First-principles data

DFT (PBEsol) gives a neutral vacant vanadium site in HfV2P [Cmcm, orthorhombic] (24-atom cell) a D(E) averaged from about 0.4 eV below to about 0.4 eV above E_F of 0.756 states/eV per atom.
DFT (r2SCAN) gives a Zn atom occupying a Pt lattice site in fluorite-type PtAl2 [Fm-3m, cubic] (12.5% Zn) a cell parameter a of 5.906 Å, a ⟨d⟩ from the doped site to its 8 NNs of 2.591 Å and a relative change in volume per atom of 0.083 %.